Computed values

Crystal & System & Method & Remark & Result \\
\hline
hydrogenated amorphous silicon carbonitride (SiCN:H) with 21% H (modelled as Si46N32C26H28) & reaction Si-N + HCl → Si-Cl + H-N of one molecule with one Si-N bond, lowest found in a search over such bonds & rev-vdW-DF2 on r²SCAN+rVV10 geometries & barely checked against measurements; the glass is a bond-switching model; this glass's gap and easiest reactions may be those of defects; probably about 0.2 eV too low, to judge by coupled cluster on molecules; the molecule may have easier ways to react; the attacked bond doesn't fully break & saddle-point energy (isolated molecule + pristine glass taken as zero) -0.39 eV \\
amorphous Hf2Si2O5N2 network & reaction Hf-N + H2 → Hf-H + H-N of one molecule with one Hf-N bond, lowest found in a search over such bonds & rev-vdW-DF2 on r²SCAN+rVV10 geometries & barely checked against measurements; a learned potential made the glass; probably about 0.2 eV too low, to judge by coupled cluster on molecules; the search is unsure in glasses with a metal; not counting bonds whose product is barely a minimum; the attacked bond doesn't fully break & saddle-point energy (isolated molecule + pristine glass taken as zero) 0.57 eV \\
amorphous SnO2 & reaction Sn-O + H2O → Sn-OH + H-O of one molecule with one Sn-O bond, at one 1.93 Å bond picked for a low transition state, with the attacked Sn bonded to 5 O, and the leaving O to 2 Sn at an angle of 128° to the bond & r²SCAN+rVV10 & barely checked against measurements; a learned potential made the glass; probably about 0.2 eV too low, to judge by coupled cluster on molecules; the search is unsure in glasses with a metal; the attacked bond doesn't fully break & saddle-point energy (isolated molecule + pristine glass taken as zero) -0.55 eV \\
amorphous Nb2O5 & reaction Nb-O + CH3OH → Nb-OCH3 + H-O of one molecule with one Nb-O bond, at one 2.05 Å bond picked as typical, with the attacked Nb bonded to 7 O, and the leaving O to 2 Nb at an angle of 110° to the bond & r²SCAN on r²SCAN+rVV10 geometries & barely checked against measurements; a learned potential made the glass; other bonds change too; probably about 0.2 eV too low, to judge by coupled cluster on molecules; the search is unsure in glasses with a metal; the attacked bond doesn't fully break & saddle-point energy (isolated molecule + pristine glass taken as zero) 1.29 eV \\
amorphous TiSi2O6 network & reaction Ti-O + NH3 → Ti-NH2 + H-O of one molecule with one Ti-O bond, at one 2.18 Å bond picked for a low product, with the attacked Ti bonded to 6 O, and the leaving O to 3 Ti at angles of 92° and 98° to the bond & r²SCAN+rVV10 & barely checked against measurements; a learned potential made the glass; other bonds change too; probably about 0.2 eV too low, to judge by coupled cluster on molecules; the search is unsure in glasses with a metal & saddle-point energy (isolated molecule + pristine glass taken as zero) 0.13 eV \\
7 at.% F-doped silica glass (SiOF) modeled as Si36F8O68 & reaction Si-O + HBr → Si-Br + H-O of one molecule with one Si-O bond, at one 1.62 Å bond picked as typical, with the attacked Si bonded to 4 O, and the leaving O to 2 Si at an angle of 142° to the bond & r²SCAN on r²SCAN+rVV10 geometries & barely checked against measurements; the glass is a bond-switching model; probably about 0.2 eV too low, to judge by coupled cluster on molecules; the highest of 2 saddles & saddle-point energy (isolated molecule + pristine glass taken as zero) 2.08 eV; activation energy E_a from the lowest-energy pre-reaction state at the bond 2.23 eV \\
amorphous GeS2 & reaction Ge-S + H2 → Ge-H + H-S of one molecule with one Ge-S bond, mean over 3 typical bonds & rev-vdW-DF2 on r²SCAN+rVV10 geometries & barely checked against measurements; a learned potential made the glass; probably about 0.2 eV too low, to judge by coupled cluster on molecules & saddle-point energy (isolated molecule + pristine glass taken as zero) 1.93 eV; activation energy E_a from the lowest-energy pre-reaction state at the bond 1.89 eV \\
amorphous SiO2 containing one OH for every six silicon atoms (simulated as Si36O75H6) & reaction Si-OH + H2S → Si-SH + H2O of one molecule with one Si-OH bond, at one 1.62 Å bond picked as typical, with the attacked Si bonded to 4 O, and the leaving O to 1 H and 1 Si at an angle of 114° to the bond & r²SCAN+rVV10 & barely checked against measurements; the glass is a bond-switching model; probably about 0.2 eV too low, to judge by coupled cluster on molecules; the highest of 2 saddles & saddle-point energy (isolated molecule + pristine glass taken as zero) 1.41 eV; activation energy E_a from the lowest-energy pre-reaction state at the bond 1.91 eV \\
carbon-doped oxide (SiCOH) with one CH3 for every three Si (amorphous Si30C10O55H30 model) & reaction Si-O + CH3OH → Si-OCH3 + H-O of one molecule with one Si-O bond, at one 1.63 Å bond picked for a low product, with the attacked Si bonded to 3 O and 1 C, and the leaving O to 2 Si at an angle of 151° to the bond & PBE0-D3(BJ) on r²SCAN+rVV10 geometries & barely checked against measurements; the glass is a bond-switching model; probably about 0.2 eV too low, to judge by coupled cluster on molecules & saddle-point energy (isolated molecule + pristine glass taken as zero) 1.05 eV; activation energy E_a from the lowest-energy pre-reaction state at the bond 1.15 eV \\
amorphous Na2Si2O5 & reaction Si-O + HF → Si-F + H-O of one molecule with one Si-O bond, at one 1.64 Å bond picked as typical, with the attacked Si bonded to 4 O, and the leaving O to 2 Si at an angle of 130° to the bond & r²SCAN on r²SCAN+rVV10 geometries & barely checked against measurements; a learned potential made the glass; other bonds change too; probably about 0.2 eV too low, to judge by coupled cluster on molecules; the search is unsure in glasses with a metal; the highest of 2 saddles & saddle-point energy (isolated molecule + pristine glass taken as zero) 0.85 eV \\
amorphous GeSe network & reaction Ge-Ge + H2 → Ge-H + H-Ge of one molecule with one Ge-Ge bond, lowest found in a search over such bonds & r²SCAN+rVV10 & barely checked against measurements; a learned potential made the glass; probably about 0.2 eV too low, to judge by coupled cluster on molecules & saddle-point energy (isolated molecule + pristine glass taken as zero) 0.86 eV \\
amorphous CaMgSi2O6 network & reaction Ca-O + H2 → Ca-H + H-O of one molecule with one Ca-O bond, lowest found in a search over such bonds & r²SCAN+rVV10 & barely checked against measurements; a learned potential made the glass; probably about 0.2 eV too low, to judge by coupled cluster on molecules; the search is unsure in glasses with a metal; the attacked bond doesn't fully break & saddle-point energy (isolated molecule + pristine glass taken as zero) 0.88 eV \\
amorphous As2Se3 network & reaction As-Se + H2 → As-H + H-Se of one molecule with one As-Se bond, at one 2.67 Å bond picked for a low transition state, with the attacked As bonded to 3 Se, and the leaving Se to 2 As at an angle of 108° to the bond & r²SCAN on r²SCAN+rVV10 geometries & barely checked against measurements; a learned potential made the glass; probably about 0.2 eV too low, to judge by coupled cluster on molecules & saddle-point energy (isolated molecule + pristine glass taken as zero) 1.27 eV; activation energy E_a from the lowest-energy pre-reaction state at the bond 0.88 eV \\
amorphous Si2N2O surface with 1.7 NH2/nm², 3.4 OH/nm² and 3.4 NH/nm² & etch step (*NH)2(*O)SiF + HCl(g) → (*NH)2SiClF + *OH (HCl breaking the Si-O back bond), at the Si that starts bonded to F at 1.59, O at 1.64, N at 1.69 and N at 1.71 Å, whose 1.64 Å bond breaks, 1.18 nm² cell & HSE06-D3(BJ)//r²SCAN+rVV10 & r2SCAN+rVV10 missed its lab check on barriers; a higher saddle may lie on the way; its edge-sharing tetrahedra may be unusually reactive; one patch of a glass that a learned potential made; one site of one small amorphous model; the surface is metastable, as it has a lower form & saddle-point energy relative to the separated-reactant asymptote 1.04 eV; reverse barrier 1.21 eV \\
amorphous SiOC (9 at.% C, no H, modeled as Si42C10O64) & reaction Si-O + H2S → Si-SH + H-O of one molecule with one Si-O bond, lowest found in a search over such bonds & r²SCAN on r²SCAN+rVV10 geometries & barely checked against measurements; the glass is a bond-switching model; probably about 0.2 eV too low, to judge by coupled cluster on molecules & saddle-point energy (isolated molecule + pristine glass taken as zero) 0.78 eV \\
amorphous InGaZnO4 network & reaction Zn-O + NH3 → Zn-NH2 + H-O of one molecule with one Zn-O bond, mean over 2 typical bonds & rev-vdW-DF2 on r²SCAN+rVV10 geometries & barely checked against measurements; a learned potential made the glass; probably about 0.2 eV too low, to judge by coupled cluster on molecules; the search is unsure in glasses with a metal; the molecule may have easier ways to react; at some sites the attacked bond doesn't fully break & saddle-point energy (isolated molecule + pristine glass taken as zero) 2.20 eV \\
amorphous SiOCN with 11 at.% H (Si40O40N18C10H14 model) & reaction Si-O + HBr → Si-Br + H-O of one molecule with one Si-O bond, at one 1.63 Å bond picked for a low transition state, with the attacked Si bonded to 4 O, and the leaving O to 2 Si at an angle of 156° to the bond & PBE0-D3(BJ) on r²SCAN+rVV10 geometries & barely checked against measurements; the glass is a bond-switching model; probably about 0.2 eV too low, to judge by coupled cluster on molecules & saddle-point energy (isolated molecule + pristine glass taken as zero) 0.45 eV; activation energy E_a from the lowest-energy pre-reaction state at the bond 1.09 eV \\
amorphous HfAl2O5 network & reaction Hf-O + NH3 → Hf-NH2 + H-O of one molecule with one Hf-O bond, at one 3.89 Å bond picked for a low transition state, with the attacked Hf bonded to 6 O, and the leaving O to 1 Al and 2 Hf at angles of 64°, 67° and 134° to the bond & r²SCAN+rVV10 & barely checked against measurements; a learned potential made the glass; other bonds change too; probably about 0.2 eV too low, to judge by coupled cluster on molecules; the search is unsure in glasses with a metal; the attacked bond doesn't fully break; a higher saddle may lie on the way; counted from a lower form of the glass & saddle-point energy (isolated molecule + pristine glass taken as zero) -0.13 eV \\
silicon-rich a-SiN:H ([H] = 13 at.%, cell composition Si52N56H16) & reaction Si-Si + HCl → Si-Cl + H-Si of one molecule with one Si-Si bond, lowest found in a search over such bonds & r²SCAN on r²SCAN+rVV10 geometries & barely checked against measurements; the glass is a bond-switching model; probably about 0.2 eV too low, to judge by coupled cluster on molecules; the molecule may have easier ways to react; the attacked bond doesn't fully break; a higher saddle may lie on the way & saddle-point energy (isolated molecule + pristine glass taken as zero) 1.12 eV \\
a-SiC:H (42 at.% H, Si40C44H60) & reaction Si-H + H2S → Si-SH + H2 of one molecule with one Si-H bond, at one 1.5 Å bond picked for a low transition state, with the attacked Si bonded to 1 H and 3 C, and the leaving H to 1 Si & rev-vdW-DF2 on r²SCAN+rVV10 geometries & barely checked against measurements; the glass is a bond-switching model; probably about 0.2 eV too low, to judge by coupled cluster on molecules & saddle-point energy (isolated molecule + pristine glass taken as zero) 1.42 eV; activation energy E_a from the lowest-energy pre-reaction state at the bond 1.41 eV \\
amorphous ZnSnO3 network & reaction Sn-O + H2 → Sn-H + H-O of one molecule with one Sn-O bond, at one 2 Å bond picked as typical, with the attacked Sn bonded to 5 O, and the leaving O to 2 Sn and 1 Zn at angles of 126° and 132° to the bond & r²SCAN on r²SCAN+rVV10 geometries & barely checked against measurements; a learned potential made the glass; probably about 0.2 eV too low, to judge by coupled cluster on molecules; the search is unsure in glasses with a metal; reducing the cations instead may be far more favourable; the attacked bond doesn't fully break & saddle-point energy (isolated molecule + pristine glass taken as zero) 1.63 eV; activation energy E_a from the lowest-energy pre-reaction state at the bond 1.13 eV \\
Cu(110) surface, no adsorbates or surface termination groups & reaction CoCp(CO)2 → Co(C5H5)(CO)* + CO* (dissociative adsorption), 1.08 nm² cell & rev-vdW-DF2//r²SCAN+rVV10 & r2SCAN+rVV10 missed its lab check on barriers; a higher saddle may lie on the way; a structure isn't fully relaxed & ΔE_TS with reactants at infinite separation as reference -1.09 eV; reverse barrier 0.48 eV \\
borophosphosilicate glass (BPSG) with 3 B and 2 P atoms per 14 Si atoms (Si28B6P4O75 cell) & reaction Si-O + HCl → Si-Cl + H-O of one molecule with one Si-O bond, at one 1.61 Å bond picked as typical, with the attacked Si bonded to 4 O, and the leaving O to 2 Si at an angle of 147° to the bond & PBE0-D3(BJ) on r²SCAN+rVV10 geometries & barely checked against measurements; the glass is a bond-switching model; probably about 0.2 eV too low, to judge by coupled cluster on molecules; the highest of 2 saddles & saddle-point energy (isolated molecule + pristine glass taken as zero) 1.56 eV; activation energy E_a from the lowest-energy pre-reaction state at the bond 1.94 eV \\
bare GaN(10-10) surface & reaction NH3(g) → NH2* + H* (dissociative adsorption; NH2 goes to the B atom and H to the N atom) at two bonded surface atoms (bare B and bare N), 1.32 nm² cell & r²SCAN+rVV10 & this method missed its lab check on barriers; a higher saddle may lie on the way & ΔE_TS with reactants at infinite separation as reference 0.03 eV; reverse barrier 1.28 eV \\
hydroxylated bixbyite Y2O3(111) with 3.1 bridging OH/nm² & reaction O-H* + Ti(NMe2)4 → O-Ti(NMe2)3* + HNMe2 (first ligand exchange), 1.94 nm² cell & rev-vdW-DF2//r²SCAN+rVV10 & r2SCAN+rVV10 missed its lab check on barriers; a higher saddle may lie on the way & ΔE_TS with reactants at infinite separation as reference -0.75 eV; activation energy of the reverse reaction starting from the adsorbed products 1.26 eV \\
hydroxylated (0001) surface of α-quartz SiO2 with 9.7 geminal silanol groups nm⁻² & etch step (*O)2SiF(OH) + HF(g) + HF(g) → (*O)SiF2(OH) + *OH + HF(g) (HF breaking the Si-O back bond, with a second HF as the proton's relay), 1.44 nm² cell & rev-vdW-DF2//r²SCAN+rVV10 & r2SCAN+rVV10 missed its lab check on barriers; a higher saddle may lie on the way; the saddle may be that of another motion & saddle-point energy relative to the separated reactants 0.63 eV \\
amorphous LaAlO3 network & reaction La-O + H2 → La-H + H-O of one molecule with one La-O bond, at one 2.4 Å bond picked for a low transition state, with the attacked La bonded to 7 O, and the leaving O to 1 Al and 2 La at angles of 102° and 125° to the bond & PBE0-D3(BJ) on r²SCAN+rVV10 geometries & barely checked against measurements; a learned potential made the glass; probably about 0.2 eV too low, to judge by coupled cluster on molecules; the search is unsure in glasses with a metal & saddle-point energy (isolated molecule + pristine glass taken as zero) 0.37 eV; activation energy E_a from the lowest-energy pre-reaction state at the bond 0.17 eV \\
(2×1) Si(100) with I on every dimer atom, one each & etch step (*Si)2(*SiI)SiI + Br(g) → (*Si)2SiIBr + *SiI• (Br• breaking the Si-Si dimer bond), 1.18 nm² cell & rev-vdW-DF2//r²SCAN+rVV10 & r2SCAN+rVV10 missed its lab check on barriers; includes the strain of a crowded layer; semilocal DFT tends to lower or remove radicals' barriers; without the halogen atom's spin-orbit coupling & saddle-point energy relative to the separated reactants 0.14 eV \\
Si32C16O48H32 supercell representing OSG (SiCOH) with one CH2 bridge per three oxygen bridges & reaction Si-C + H2S → Si-SH + H-C of one molecule with one Si-C bond, at one 1.85 Å bond picked as typical, with the attacked Si bonded to 2 O and 2 C, and the leaving C to 2 H and 2 Si at angles of 110°, 110° and 111° to the bond & r²SCAN on r²SCAN+rVV10 geometries & barely checked against measurements; the glass is a bond-switching model; probably about 0.2 eV too low, to judge by coupled cluster on molecules & saddle-point energy (isolated molecule + pristine glass taken as zero) 2.49 eV; activation energy E_a from the lowest-energy pre-reaction state at the bond 2.79 eV \\
porous organosilicate glass (SiCOH) with two methyl groups to three Si (modelled as Si27C18O45H54) & reaction Si-CH3 + H2S → Si-SH + CH4 of one molecule with one Si-CH3 bond, lowest found in a search over such bonds & r²SCAN+rVV10 & barely checked against measurements; the glass is a bond-switching model; probably about 0.2 eV too low, to judge by coupled cluster on molecules & saddle-point energy (isolated molecule + pristine glass taken as zero) 2.05 eV \\
(0001)-oriented beta-Si3N4 with surface concentrations of 6.0 NH2/nm2 and 6.0 NH/nm2 & reaction Al-N-H* + TaCl5 → Al-N-TaCl4* + HCl (next cycle's ligand exchange; following N-H* + AlMe3 → N-AlMe2* + CH4 and then N-AlMe2* + NH3 → N-AlMe(NH2)* + CH4 and then N-AlMe(NH2)* + NH3 → N-Al(NH2)2* + CH4; the grafted Al is bonded to one N and two NH2 of the surface), 1.50 nm² cell & r²SCAN+rVV10 & this method missed its lab check on barriers; a higher saddle may lie on the way & saddle-point energy relative to the reactant asymptote -1.57 eV; reverse energy barrier starting from an intermediate 0.24 eV \\
amorphous La2Si2O7 network & reaction La-O + NH3 → La-NH2 + H-O of one molecule with one La-O bond, at one 2.36 Å bond picked for a low transition state, with the attacked La bonded to 7 O, and the leaving O to 3 La at angles of 109° and 110° to the bond & r²SCAN+rVV10 & barely checked against measurements; a learned potential made the glass; other bonds change too; probably about 0.2 eV too low, to judge by coupled cluster on molecules; the search is unsure in glasses with a metal; the attacked bond doesn't fully break & saddle-point energy (isolated molecule + pristine glass taken as zero) 0.23 eV; activation energy E_a from the lowest-energy pre-reaction state at the bond 0.25 eV \\